Compound & Case & Functional & Remark & Result \\
\hline
amorphous SiO₂ after drying, with 1.4 free OH/nm² and exposed, strained Si centers & O atom (bonded to H and C, and to Si of the surface) of intact adsorbed iPrOH, adsorbate coverage of 0.69 per nm² & r2SCAN ΔSCF on r2SCAN+rVV10 geometries & its lab check passed, but had no case like this; one small patch, and a learned potential made the glass; the surface is metastable, as it has a lower form; at best metastable, as a reacted form is lower & binding energy Eb of the oxygen 1s level with respect to the vacuum level of the surface without adsorbates (calibrated to one measured line) 541.05 eV; binding energy offset of the oxygen 1s photoemission peak from the substrate's own peak 2.88 eV; initial-state component of the O 1s binding energy shift with respect to the substrate line 2.74 eV; final-state contribution to the O 1s core-level shift relative to the substrate peak 0.14 eV \\
TiN(111) with a mixed O/OH termination (O:OH = 2:1) filling all sites of the next N layer & surface O atom (bonded to 3 Ti; 0.1 Å below the adsorbate-free surface's top heavy atom) beside intact adsorbed MoCl5, adsorbate coverage of 1.08 per nm² & r2SCAN ΔSCF on r2SCAN+rVV10 geometries & its lab check passed, but had no case like this; an idealized termination; may be in another magnetic state; a bond of the surface opens & BE(O 1s) relative to the Fermi edge with single-line experimental calibration 529.95 eV \\
hydroxylated (1̄11) face of monoclinic-phase HfO₂ bearing 2.3 terminal and 2.3 bridging OH groups per square nanometer & surface O atom (bonded to 2 Hf, and to Hf of the adsorbate; 0.6 Å below the adsorbate-free surface's top heavy atom) beside the adsorbed product of the step O-H* + HfBr4 → O-HfBr3* + HBr, adsorbate coverage of 0.76 per nm² & PBEsol ΔSCF on r2SCAN+rVV10 geometries & its lab check passed, but had no case like this; the product may have lower forms & binding energy Eb of the oxygen 1s level with respect to the vacuum level of the surface without adsorbates (calibrated to one measured line) 535.20 eV; binding energy offset of the oxygen 1s photoemission peak from the substrate's own peak -0.15 eV \\
(2×1)-reconstructed Si(100) surface with each dimer atom capped by one H & O atom (in CO; bonded to C) of reacted CO (inserted into a surface Si-Si bond), adsorbate coverage of 0.85 per nm² & HSE06 ΔSCF on r2SCAN+rVV10 geometries & other products may be lower; less sure, as electrons probably drifted into a level that the hole pulls down & binding energy Eb of the oxygen 1s level with respect to the vacuum level of the surface without adsorbates (calibrated to one measured line) 535.56 eV \\
amorphous Al₂O₃ with 7.2 OH groups/nm² & surface O atom (bonded to H and 2 Al; donating an H bond to O; 2.5 Å below the adsorbate-free surface's top heavy atom) beside intact adsorbed GaMe3, adsorbate coverage of 0.90 per nm² & PBEsol ΔSCF on r2SCAN+rVV10 geometries & its lab check passed, but had no case like this; one small patch, and a learned potential made the glass; the surface is metastable, as it has a lower form; a bond of the surface opens & binding energy Eb of the oxygen 1s level with respect to the vacuum level of the surface without adsorbates (calibrated to one measured line) 537.83 eV; binding energy offset of the oxygen 1s photoemission peak from the substrate's own peak 1.79 eV \\
clean MgO(100) & O atom (bonded to C, and to Mg of the surface; one of 2 alike) of intact adsorbed CO2, adsorbate coverage of 0.71 per nm² & HSE06 ΔSCF on r2SCAN+rVV10 geometries & - & binding energy Eb of the oxygen 1s level with respect to the vacuum level of the surface without adsorbates (calibrated to one measured line) 536.03 eV; binding energy offset of the oxygen 1s photoemission peak from the substrate's own peak 2.34 eV \\
bare C54-TiSi2(001) & O atom (bonded to C, and to Ti of the surface) of intact adsorbed acetylacetone (enol), coverage 0.64 per nm² & r2SCAN ΔSCF on r2SCAN+rVV10 geometries & its lab check passed, but had no case like this; the thin slab distorts; the surface is metastable, as it has a lower form & BE(O 1s) relative to the Fermi edge with single-line experimental calibration 531.45 eV \\
O-covered Ir(111) (0.25 ML, fcc sites, 2×2) & O atom (bonded to C; one of 4 alike) of intact adsorbed Mo(CO)6, adsorbate coverage of 0.98 per nm² & RPBE ΔSCF on r2SCAN+rVV10 geometries & its lab check passed, but had no case like this; partly dissociated, with a bond stretched by over 18%; at best metastable, as a reacted form is lower; a bond of the surface opens & BE(O 1s) relative to the Fermi edge with single-line experimental calibration 532.46 eV \\